Simulation summary

According to PBEsol, the neutral Va(Zr) defect (site 1 of 4) in Zr4VCN4 in P1, No. 1 (supercell size: 30 atoms, reference: pure elements) has a formation energy of 3.73 eV. According to r2SCAN+rVV10, Fe substituting for Pd in MoSi2-type Ti2Pd in I4/mmm (1 in 9) has a density of states within about 0.4 eV of the Fermi level of 0.702 states/eV per atom. According to r2SCAN+SOC, CaAu4Ag2 in I4/mmm, No. 139 has a density of states within about 0.2 eV of the Fermi level of 0.322 states/eV per atom. At the HSEsol level, a two-dimensional crystal of hexagonal BN (layer count 5) shows an electron affinity of 1.21 eV. Experimentally, BN (cubic, F-43m) has an electron affinity of -0.3 eV. According to r²SCAN, Ni7Zn3(110) surface in C2/m, No. 12 (slab thickness = 10.3 Å) (remark: doubtful) has a surface energy of 2.22 J/m2. At the r²SCAN level, the (111) surface of Ti6Ga2C in Fm-3m (18.7 Å film) shows a density of states within about 0.2 eV of the Fermi level of 0.829 states/eV per atom, a spin polarisation near the Fermi level of -28.86 % and a largest spin moment on one atom of 0.860 μB. At the HSE06 level, the Ca(K) defect (site 2 of 2) in K2Cu2GeS4 in P2/c, No. 13 (1 out of 8) (remark: doubtful: it includes the strain energy of another functional's geometry) shows a substitution energy of 0.46 eV. According to PBEsol, CeRuSi3(100) surface in I4mm, No. 107 (slab thickness = 10.4 Å) has a density of states within about 0.2 eV of the Fermi level of 1.345 states/eV per atom. According to HSE06+D3(BJ), the neutral Va(Se) defect in TaMo3S6Se2 in P-6m2, No. 187 (48-site supercell) has a density of states within about 0.4 eV of the Fermi level of 0.142 states/eV per atom. At the MS1 level, the neutral Va(C) defect (next to 6 Nb) in Nb3CrAl2C2 in P3m1, No. 156 (32-site supercell) shows a density of states within about 0.4 eV of the Fermi level of 0.454 states/eV per atom. At the PET-MAD-S 1.6 (machine-learned potential) level, Ta2NbW2Mo2 in Amm2, No. 38 shows a transverse speed of sound in a polycrystal of 2.336 km/s and an elastic Debye temperature of 303.9 K. According to HSE06, Cl substituting for S (3-fold site) in a sheet of ZrS3 (4.17% Cl) (remark: doubtful: a missing or small moment may come from starting with too little spin, or none) has a calculated widest gap near the Fermi level of 0.848 eV, a calculated gap between filled and empty levels of 0.000 eV, a net spin moment of the cell of 0.000 μB and a largest spin moment on one atom of 0.000 μB. At the r²SCAN level, a neutral P-on-Fe antisite in ThFe4P12 in Im-3 (34-atom cell) shows a mean outward shift of the defect site's first shell of neighbours of 0.154 Å and a largest shift of a host atom of 0.159 Å. According to r2SCAN+SOC, Au3CuIn2 in P4mm, No. 99 has a density of states within about 0.4 eV of the Fermi level of 0.320 states/eV per atom. According to PBEsol, the neutral S(i) defect in WVS2Se2 in Pm, No. 6 (24-site supercell) has a density of states within about 0.4 eV of the Fermi level of 0.416 states/eV per atom, a spin polarisation near the Fermi level of -3.53 %, a net spin moment of the cell of 0.932 μB and a largest spin moment on one atom of 0.345 μB. According to LDA, SnSi3CGe3(11-20) surface in R3m, No. 160 (slab thickness = 5.7 Å) has a work function of 4.96 eV.